First-principles data

When CaLa₂Y₂ in R3̄m, rhombohedral is calculated with r2SCAN meta-GGA, the interband ε2 at 0.5 eV is 42, the interband ε2 at 0.75 eV is 30, the interband ε2 at 1 eV is 29, the interband ε2 at 1.25 eV is 28, the interband ε2 at 1.5 eV is 27 and the interband ε2 at 2 eV is 20.
We ran r2SCAN meta-GGA on Ca₂MgPt₃Al₄ in P4̄m2, tetragonal and found that its interband ε2 at 0.5 eV is 94, its interband ε2 at 0.75 eV is 47, its interband ε2 at 1 eV is 38, its interband ε2 at 1.25 eV is 31, its interband ε2 at 1.5 eV is 21 and its interband ε2 at 2 eV is 11.
When La₂Pd₃CuGe₄ in P4̄m2, tetragonal is calculated with r2SCAN meta-GGA, the interband ε2 at 0.5 eV is 52, the interband ε2 at 0.75 eV is 38, the interband ε2 at 1 eV is 24, the interband ε2 at 1.25 eV is 19, the interband ε2 at 1.5 eV is 16 and the interband ε2 at 2 eV is 12.
When Nb₅Mo₄Rh in P4/mmm, tetragonal is calculated with r2SCAN meta-GGA, the interband ε2 at 0.5 eV is 151, the interband ε2 at 0.75 eV is 77, the interband ε2 at 1 eV is 60, the interband ε2 at 1.25 eV is 50, the interband ε2 at 1.5 eV is 44 and the interband ε2 at 2 eV is 26.